First-principles data

amorphous InGaZnO4, O atom (neighbours Ga at 1.86 Å (which has 4 O), Zn at 1.95 Å (4 O), In at 2.10 Å (5 O)), defect-free, quenched sample 1, 1 eV broadening, energy scale calibrated to ZnO's measured peak by r²SCAN with half a core hole (remark: such values missed their lab check; a learned potential made the glass) -> O K-edge absorption threshold (taken at a cross-section of 0.25 Mb) 531.54 eV, center of mass of the O K-edge XAS spectrum between 528 and 548 eV 538.94 eV, 1st peak energy in O K-XANES (of 3 peaks) 534.5 eV, O K-edge absorption peak energy (2nd of 3 peaks) 538.8 eV, energy of the 3rd of 3 peaks in the O K-edge XAS spectrum 541.2 eV